Task: estimate the r2SCAN on HSE06 geometries result for a F substitutional on O complexed with a Ti substitutional on Hf in monoclinic HfO<sub>2</sub> (charge 0, spin 1/2, on the O site with 3 Hf at a mean 2.08 Å, about C1 symmetry, nucleus: Hf with 7 O at 2.05 to 2.26 Å, 3.57 Å from the atom with the most spin) (remark: hardly checked against measurements for such a metal; the isotropic part lacks core polarization).
Answer: ¹⁷⁷Hf isotropic hyperfine parameter a<sub>iso</sub> 3.22 MHz and ¹⁷⁷Hf anisotropic hyperfine parameter b (A∥ = a + 2b) 0.15 MHz